{"formula": "amorphous SiO2 with a surface OH density of 4.1 nm⁻²", "case": "reaction O-H* + O-Ga(OH)2* → (O)2Ga(OH)* + H2O (condensation; following O-H* + GaMe3 → O-GaMe2* + CH4 and then O-GaMe2* + H2O → O-GaMe(OH)* + CH4 and then O-GaMe(OH)* + H2O → O-Ga(OH)2* + CH4; the grafted Ga is bonded to one O and one OH of the surface), 1.45 nm² supercell", "xc": "r2SCAN+rVV10", "remark": "one patch of a glass that a learned potential made", "highest occupied level of the slab (after the step, with any gaseous product gone, relative to vacuum) [eV]": -8.04, "lowest unoccupied level of the slab (after the step, with any gaseous product gone, relative to vacuum) [eV]": -2.21, "change in the cell's outward dipole (after the step, with any gaseous product gone, from the surface before the step) [e Å]": -0.25}
{"formula": "bare (110)-oriented molybdenum surface", "case": "Si atom (in C2H6FSi; bonded to F and 2 C, and to 2 Mo of the surface) of reacted SiMe3F (split into C2H6FSi (on Mo) and CH3 (on Mo)), coverage = 0.89/nm2", "xc": "r2SCAN+rVV10", "remark": "other products may be lower", "bond length Si-F [Å]": 1.70, "shortest bond length Si-C [Å]": 1.88, "longest bond length Si-C [Å]": 1.91, "shortest bond length Si-Mo (to the surface) [Å]": 2.62, "longest bond length Si-Mo (to the surface) [Å]": 2.72, "height above the adsorbate-free surface's top heavy atom [Å]": 2.3}
{"formula": "baddeleyite-type HfO2", "case": "nearest-neighbor Al_Hf–Lu_Hf pair, charge -1, spin 1/2, about C1 symmetry, nucleus: Hf with 7 O at 2.07 to 2.21 Å, 3.17 Å from the atom with the most spin", "xc": "r2SCAN on HSE06 geometries", "remark": "this charge is never the stable one", "net spin on the atom (in its Voronoi cell) [electrons]": -0.005}
{"formula": "Cu", "sg": "Fm-3m", "case": "step along [011] on the (100) surface, unreconstructed, one layer high", "xc": "RPBE on rescaled PBEsol geometries", "remark": "not checked against measurements; fitted to a few narrow terraces", "step-step repulsion coefficient A (in an energy per length of A/w² for terraces of width w) [meV Å]": 111}
{"formula": "tetragonal SrTiO3", "case": "Mo_Ti defect, spin state with total moment 1 μB for defect charge +1 and 2 μB for defect charge 0", "xc": "HISS", "remark": "depends on the cell's size; may include a distortion of the host itself; from an extrapolated curve; such barriers missed their lab check, and real ones can be far lower", "classical capture barrier from the configuration-coordinate curves (hole capture at charge 0) [eV]": 1.03}
{"formula": "CHCHO adsorbed on Rh(100)", "xc": "r2SCAN+rVV10//rev-vdW-DF2", "remark": "the same calculation in rev-vdW-DF2 missed its lab check", "formation energy (against CH4(g), H2O(g) and H2(g)) [eV]": 1.82}
{"formula": "HfF4(100)", "case": "reaction Hf(THF)* + THF(g) → Hf(THF)2* at a top Hf atom (originally bonded to 6 F), 1.52 nm² cell", "xc": "rev-vdW-DF2//r2SCAN+rVV10", "remark": "not checked against measurements", "reaction energy of the ligand's uptake [eV]": -0.81}
{"formula": "the reaction Al(Me-amd)(C2H5)2* → Al(Me-amd)(C2H5)* + C2H5* on Al-terminated NiAl(100)", "case": "Me-amd: N,N'-dimethylacetamidinate", "xc": "harmonic transition-state theory on optB88-vdW//rev-vdW-DF2", "remark": "the same calculation in rev-vdW-DF2 missed its lab check on barriers", "log10 of the backward rate constant in s⁻¹ (300 °C, per site at unit coverages)": 1.4, "log10 of the reaction probability per collision from the gas (300 °C)": 0.0}
{"formula": "zinc-blende CdTe", "case": "Os_Cd defect, spin state with total moment 2 μB for defect charge 0 and 3 μB for defect charge -1", "xc": "DD-r2SCAN", "remark": "the spin is unsure; a lower electronic state was found; such values missed their lab check", "emission width at 0 K (electron capture at charge 0) [eV]": 0.11, "emission width at 0 K (hole capture at charge -1) [eV]": 0.11}
{"formula": "amorphous phase of In-Ga-Zn-O with 1:3:2 cation stoichiometry", "case": "In atom (with a share of the trapped electrons; neighbours O at 2.12, 2.14, 2.21 and 2.33 Å; nearest metal In at 2.91 Å; 1.77 Å from the defect) at an O vacancy (charge 0; the missing O was bonded to 2 In and 1 Ga; nearest metals In at 1.3 Å, In at 1.8 Å, Ga at 2.9 Å, Zn at 3.3 Å and Zn at 3.5 Å)", "xc": "r2SCAN ΔSCF", "remark": "not checked against measurements; a learned potential made the glass", "core-level In 3d binding-energy shift (relative to its element's mean in the defect-free film) [eV]": -0.24}
{"formula": "TiSi2", "sg": "Fddd", "case": "free-standing 1.24 nm thick (010) film, with a the shortest axis and c the longest, 18 atomic layers, both faces Si-terminated and cut 0.72 Å above the next Ti layer, with 4.9 O atoms/nm² adsorbed in an ordered layer on the top face", "xc": "RPBE on rescaled r2SCAN geometries", "density of states at the Fermi level (per atom of the conductor) [states/(eV atom)]": 0.423}
{"formula": "reaction Ru(Me-amd)2(CO)2* → Ru(CH3NC(CH3)NCH2)(Me-amd)(CO)2* + H* on Ru(10-15) precovered with 5.9 O per nm²", "case": "1.69 nm² cell, Me-amd: N,N'-dimethylacetamidinate", "xc": "RPBE//rev-vdW-DF2", "remark": "the layer rearranges into a higher form than its reference, and a lower one may exist; the search may have missed a lower arrangement of the layer", "energy of the transition state relative to the gas-phase reactant [eV]": 1.45}